A Zn atom (bonded to 4 O at 1.99 to 2.04 Å) in amorphous indium zinc oxide with an atomic In:Zn ratio of 1:5 (undefected host, quenched structure no. 6) was studied in LAK on r2SCAN geometries (remark: such values missed their lab check; a learned potential made the glass), where its C_Q (e²qQ/h) of ⁶⁷Zn equals -13.2 MHz.

Within rev-vdW-DF2, N2H4 on Ir(211) at an initial Cp coverage of 1.6 nm⁻² (A = 1.82 nm²) is found to have a closest N(ads)–Ir(surf) contact of 2.16 Å, a maximum N-H bond length within the adsorbate of 1.04 Å and an adsorbate N–N bond length of 1.47 Å.

Within DD-PBE0 on HSE06 geometries, Mn_Ga in 3C-gallium monophosphide (charge 0, spin 2, about C3v symmetry, nucleus: Ga with 4 P at 2.33 to 2.36 Å, 3.9 Å from the atom with the most spin, mean of 6 alike) is found to have a Voronoi spin population of the atom of 0.015 electrons.

The Cu-O pair (Cu on Ni's site and O off-centre on a vacant Ni site) in NiAl (Pm-3m) (CsCl type structure, 108-site supercell, 5.71 Å apart, on lattice sites 4.96 Å apart, sharing no host neighbours, O beside 4 Al and 1 Ni) was studied in r2SCAN, where its change in relaxation volume upon pair formation equals 0.1 Å³, its max. displacement of a matrix atom equals 0.29 Å, its QTAIM atomic charge q(Cu) equals -1.44 e, its shortest copper-aluminum distance equals 2.50 Å, its offset Δr(Cu) from the lattice site equals 0.01 Å and its QTAIM atomic charge q(O) equals -1.71 e.

Within optB88-vdW//rev-vdW-DF2, dissociation of adsorbed cyclo[C(CH3)(O)CHCCHCH] into cyclo[C(CH3)(O)CHCCCH]* and H* on Rh(100) (remark: not checked against measurements) is found to have a surface reaction energy ΔE, each adsorbate in its own cell of 0.16 eV.

Within HSE06 on r2SCAN geometries, an In atom (neighbours O at 2.08, 2.08, 2.17, 2.21, 2.22 and 2.48 Å; nearest metal Ga at 3.02 Å; 3.45 Å from the defect) at an O vacancy holding one H (charge 0; as H on metal; the missing O was bonded to 2 In and 1 Ga; nearest metals Ga at 2.0 Å, In at 2.3 Å, In at 2.9 Å, Ga at 3.0 Å and In at 3.5 Å) in a-InGaZnO4 (low density, 5.24 g/cc) (remark: a learned potential made the glass; it may ionize in a larger cell; this form is never the stable one in HSE06) is found to have a s-orbital spin population in the atom's PAW sphere of 0.007 electrons, a p-electron spin moment of the atom within its PAW sphere of 0.002 electrons and a net spin of d character in the atom's projector augmented-wave sphere of 0.000 electrons.

Tungsten replacing silicon at the Shockley partial of 30° character in cubic elemental silicon (Fd-3m, no. 227) (Burgers vector 1/6⟨112⟩, line along ⟨110⟩, glide plane (111), core structure: glide set, with its core atoms paired along the line, one defect per 15.4 Å of line) was studied in r2SCAN (remark: not checked against measurements), where its (+1/0) transition level above the bulk valence band maximum for the defect at the dislocation core equals 0.29 eV and its (0/-1) transition level above the bulk valence band maximum for the defect at the dislocation core equals 0.56 eV.

Vacancy-mediated migration of Sc in hexagonal tungsten monocarbide (P-6m2, no. 187) (substituting for W, as a complex with a vacant W site) was studied in optB86b-vdW on r2SCAN geometries (remark: not checked against measurements; activation energies built on it missed their lab check), where its E_m in the (001) plane equals 3.86 eV, its upper bound on the migration barrier for three-dimensional diffusion equals 3.95 eV and its energy of the highest solute–vacancy exchange transition state above the lowest-energy solute–vacancy pair equals 1.48 eV.

An O atom (bonded to 3 In and 1 Ga; 2.74 Å from the defect) at interstitial H (charge -1; as a hydroxyl; nearest metals Ga at 2.3 Å, Ga at 2.4 Å, In at 2.8 Å, In at 3.0 Å and In at 3.1 Å) in amorphous indium gallium oxide with an atomic In:Ga ratio of 3:1 was studied in HSE06 on r2SCAN geometries (remark: such values missed their lab check; a learned potential made the glass; it may ionize in a larger cell; metals trap two of the electrons, and in HSE06 such forms are almost never as stable as charge +1), where its C_Q(¹⁷O) equals 3.59 MHz.

The reaction Zn(C2H5)2(g) → ZnC2H5* + C2H5* (dissociative adsorption; ZnC2H5 goes to the N rest atom and C2H5 to the Al adatom) at an adatom and the nearest rest atom (bare Al and bare N) on clean AlN(000-1) with a 2×2 Al-adatom reconstruction (surface supercell of 1.00 nm²) was studied in RPBE//r2SCAN+rVV10 (remark: not checked against measurements), where its precursor-state adsorption energy before reaction (negative = bound) equals -1.06 eV and its reaction energy from separated reactants to product equals -2.34 eV.

Within one-shot HSE06 on r2SCAN+rVV10 orbitals and geometries, a vacuum-separated ZrO2 (111) slab containing 5 cation planes and constructed from the cubic structure (space group Fm-3m) (at +3% biaxial strain, bare, held to its symmetry) (remark: not checked against measurements) is found to have a bulk energy change from the unstrained monoclinic (P21/c) phase to the parent crystal at the slab's strain of 237.3 meV per cation.

Within PW6B95-D3(BJ)//ωB97X-D3(BJ), the pre-reactive complex for the protonolysis reaction MoF5 + H2O2 → Mo(OOH)F4 + HF in the gas phase (total electron spin 1/2) (remark: not checked against measurements) is found to have a 298 K enthalpy referenced to the isolated reactants of -75.0 kJ/mol.